Calculated properties

Task: estimate the r2SCAN+rVV10 result for Cs2NpBr4F2 (C2/m).
Answer: electron mass (along b) 3.6 m_e

Task: estimate the r2SCAN+rVV10 result for SrCa5Bi6 (P2/m).
Answer: plasma frequency 3.82 eV, rms Fermi velocity 7.95 ×10⁵ m/s, resistivity times mean free path 28.6 ×10⁻¹⁶ Ω m², lowest plasma frequency 2.37 eV, highest plasma frequency 5.53 eV and resistivity times mean free path along best axis 14.1 ×10⁻¹⁶ Ω m²